First-principles data

| Compound | Symmetry | Method | Result |
|---|---|---|---|
| triclinic AsSe4SF | #1 | rVV10 | mean distance from Se to its nearest neighbour 2.337 Å |
| Al4Se3S3 | Cm | r2SCAN+D3(BJ) | mean distance from Se to its nearest neighbour 2.389 Å; mean distance from S to its nearest neighbour 2.275 Å |
| monoclinic BaAg2SiSeS3 | #8 | HSE | mean distance from Se to its nearest neighbour 2.279 Å; mean distance from S to its nearest neighbour 2.126 Å |
| monoclinic LaSeS | #8 | r²SCAN | mean distance from Se to its nearest neighbour 2.589 Å; mean distance from S to its nearest neighbour 2.544 Å |